DFT results

At the r2SCAN+rVV10 level, the reaction Ru(tmm)(CO)3 → C7H5O3Ru* + H* (by C-H scission; Ru(tmm)(CO)3 = tricarbonyl(trimethylenemethane)ruthenium) at a full inhibitor layer of 1,3-dimethylimidazol-2-ylidene (bound by IMe → C5H7N2* + ½ H2; 3.8 per nm²), less one molecule per cell, on bare Ru(0001) (1.57 nm² cell) shows a Bader net atomic charge of the reacting Ru at the saddle point of 0.10 e, a Bader net atomic charge of the reacting C at the saddle point of -0.36 e and a Bader net atomic charge of the reacting H at the saddle point of -0.03 e.